When monoclinic Cs2Mn2C12O12·2H2O [#14] is calculated with r²SCAN, the ECS flatness is 1.422, the fractional area of the dominant set of symmetry-equivalent faces on the Wulff polyhedron is 34 % and the average surface energy γ_avg of the Wulff particle is 0.34 J m-2.
We ran r2SCAN+rVV10 on triclinic Sn7Cd8RhSb8As8 [#1] and found that its density ρ is 5.82 g/cm3, its decomposition energy (negative if stable) is 89 meV atom⁻¹, its atomisation energy per atom is 2.81 eV atom⁻¹ and its N(E_F) is 0.16 per eV per atom.
We ran r²SCAN on a (010)-oriented orthorhombic Sc3Sb2Se surface [#71] and found that its specific surface energy is 0.5 J m-2.
We ran r2SCAN+rVV10 on orthorhombic ZnMg2Se2S [#36] and found that its V/N is 24 Å3/atom.
We ran the study of adsorption in HSE06+D4 (starting from r2SCAN's structures) on a (100)-oriented LTO NiLa2O4 surface and found that its HSE06-D4 adsorption energy of OH is 0.06 eV.
When monoclinic Al3AsTe3 [#8] is calculated with HSE, the theoretical smallest direct gap is 1.31 eV.
We ran the study of a defect (r2SCAN, against HSE06's band edges) on phosphorus at an interstitial site in monoclinic Mo4Lu2O15 [#14] and found that its defect formation energy for a midgap Fermi level, minimized over the allowed atomic chemical potentials is 3.88 eV and its formation energy of the interstitial with the Fermi level at midgap, referenced to the pure element is -1.24 eV.
When monoclinic Fe5Sr5O14 [#12] is calculated with r²SCAN, the site magnetic moment (max.) is 3.52 Bohr magnetons, the saturation magnetisation μ_0M_s is 0.00 T, the magnitude of the spin polarisation of the Fermi-level density of states is 0.00 % and the energy by which FM order is favored over the best competing order is -102 meV per magnetic atom.